Simulation summary

Calculations on the (001) face of tetragonal NaAgAl₃Si (sodium silver aluminum silicide) (space group No. 129) with r²SCAN yield an E_vac − EF of 2.24 eV.

Calculations on orthorhombic MgIn₂SnN₄ (magnesium indium tin nitride) (space group No. 31) with DD-RSH-CAM with spin-orbit coupling yield a computed Eg^dir − Eg (DD-RSH-CAM) of 0.00 eV.

With r²SCAN, we obtain for monoclinic FeCoP₂ (iron cobalt phosphide) (space group No. 14) a shear modulus G of 142 GPa and a modulus of elasticity of 348 GPa.

With r2SCAN+rVV10, we obtain for LiAg3Si2O6 (space group C2/m) a D_calc of 6.46 g/cc, an energy relative to competing phases of 18 meV/atom and a cohesive energy of 5.04 eV atom⁻¹.

Calculations on rhombohedral GaN₄PSi (space group No. 148) with r²SCAN yield a ΔHf of -0.83 eV atom⁻¹.

With Boltzmann equation in r2SCAN, we obtain for orthorhombic GeHf₂O₁₂Ti₃ (space group No. 35) a proportion of κL due to wave-like phonon tunnelling at 300 K (Boltzmann equation, r2SCAN) of 26.00 %, a max/min LTC anisotropy at 300 K (DFT-r2SCAN + BTE) of 1.24, a lattice contribution to the thermal conductivity along the least conducting axis at 300 K, calculated by solving the BTE with the r²SCAN functional of 3.07 W/mK, a mean fractional phonon linewidth ⟨Γ/ω⟩ at T = 300 K from r²SCAN of 5.2 % and an isotropic average of the lattice thermal conductivity at 300 K at the r2SCAN level of 3.34 W/mK.

With r²SCAN, we obtain for β-Al₂Ca₃N₄(100) surface a surface energy σ of 1.14 J/m2.

Calculations on SnGeO4 (space group Cmmm) (temperature: 300) with Boltzmann equation in r2SCAN yield an isotropic average of the lattice thermal conductivity at 300 K at the r2SCAN level of 32.6 W/mK, a lattice contribution to the thermal conductivity along the least conducting axis at 300 K, calculated by solving the BTE with the r²SCAN functional of 25.41 W/mK, a max/min LTC anisotropy at 300 K (DFT-r2SCAN + BTE) of 1.48, an average relative linewidth ⟨Γ/ω⟩ at 300 K from the r2SCAN phonon Boltzmann equation of 1.07 % and a proportion of κL due to wave-like phonon tunnelling at 300 K (Boltzmann equation, r2SCAN) of 0.86 %.

With r²SCAN, we obtain for the (0001) face of trigonal Ca₂SmRh intermetallic (space group No. 156) a surface energy σ of 0.40 J/m2.

With r²SCAN, we obtain for tetragonal O₄SbSc (space group No. 119) (temperature: 300) a phonon thermal conductivity along the c axis at 300 K from r2SCAN Boltzmann transport calculations of 15.02 W/mK.

Calculations on orthorhombic CuScO₂ (copper scandium oxide) (space group No. 33) with r²SCAN yield a net magnetic moment μ of 0.00 μB/atom.

With r2SCAN+rVV10, we obtain for trigonal Li₄La₅Se₇ (lithium lanthanum selenide) (space group No. 164) a ΔHf of -1.94 eV atom⁻¹.

With r2SCANh, we obtain for orthorhombic PbTiO₃ (lead titanium oxide) (space group No. 55) a computed direct band gap of 2.70 eV and a D_calc of 8.24 g/cc. In experiments on PbTiO3 (tetragonal perovskite, P4mm), the density is 7.97 g/cm³.

Calculations on Sb2Se5 (space group Ama2) with HSE06 yield a computed direct band gap of 1.33 eV.

With r²SCAN, we obtain for rhombohedral Cl₂S₂Sc₃ (space group No. 166) a shear modulus G of 18 GPa and a modulus of elasticity of 45 GPa.

With r2SCAN+U, we obtain for orthorhombic WMoO₄ (tungsten molybdenum oxide) (space group No. 65) a shear modulus G of 92 GPa and a modulus of elasticity of 245 GPa.

Calculations on orthorhombic KUS₃ (potassium uranium sulfide) (space group No. 63) with r2SCAN with independent particles and HSE06's gap, where absorption reaches 1 per μm yield an absorption onset (α = 1 μm⁻¹) of 2.20 eV.

Calculations on monoclinic FK₅O₂₇V₁₀ (space group No. 6) with r²SCAN yield a ΔHf of -2.55 eV atom⁻¹.

With an optimally tuned hybrid (PBE-based), we obtain for 8H-SiC (space group P63mc) a computed direct–fundamental bandgap difference (optimally tuned hybrid functional) of 1.20 eV, an optimally tuned αSR of 26.1 % and a spread of the Wannier function used for tuning of 2.07 Å².

Calculations on cubic Cu₉Al₃Sn intermetallic (space group No. 215) with r²SCAN yield a volume per atom of 13.0 Å3/atom.

Calculations on gamma-AgI (element: Ag) with r2SCAN+rVV10, harmonic yield an RMS displacement of Ag along one axis at 298 K (r2SCAN+rVV10) of 0.292 Å.

With r²SCAN, we obtain for orthorhombic MoSi₂ (molybdenum silicide) (space group No. 66) a mean free path above which phonons carry half of the heat at 300 K (Boltzmann transport, r²SCAN) of 45.3 nm, a Γ_4ph/Γ_total of heat-carrying phonons at 300 K (r2SCAN, BTE) of 3.7 % and a lattice thermal conductivity enhancement on isotopic purification at 300 K (r2SCAN) of 15.8 %.

Calculations on trigonal GeSb₂(011̄2) surface (space group No. 164) with r2SCAN+rVV10 yield an E_vac − EF of 4.53 eV.

Calculations on In2TeO5 (space group P-1) with r2SCAN+rVV10 yield a shear modulus G of 41 GPa and a modulus of elasticity of 108 GPa.